Computed values

crystal & space group & system & theory & remark & smallest-magnitude principal value of the ⁹⁹Tc hyperfine tensor [MHz] & ⁹⁹Tc HFC tensor principal component (intermediate in magnitude) [MHz] & ⁹⁹Tc principal hyperfine coupling constant of largest magnitude [MHz] & core-polarization contribution to the ⁹⁹Tc isotropic hyperfine coupling [MHz] \\
\hline
InGaZnO4 & P2/m & Tc on Ga's site, Ga and Zn ordered in rows, charge +1, spin 3/2, about Cs symmetry, nucleus: Tc with 5 O at 1.89 to 2.09 Å, part of the defect and with the most spin & HSE06 hybrid DFT & transition-metal guests' couplings missed their lab check; the orbital term is left out, and may be large & -303 & -324 & -358 & -77.1 \\